isolated neutral Li–Xe atom pair, most stable electronic state found, E = 0 for the dissociated atoms | scalar-relativistic ωB97M-V (remark: not checked against measurements) | pair interaction energy at an interatomic distance of 1.4 Å 12.82 eV | pair interaction energy at an interatomic distance of 1.5 Å 9.196 eV | pair interaction energy at an interatomic distance of 1.6 Å 6.571 eV | pair interaction energy at an interatomic distance of 1.8 Å 3.342 eV | pair interaction energy at an interatomic distance of 2 Å 1.724 eV | pair interaction energy at an interatomic distance of 2.2 Å 0.927 eV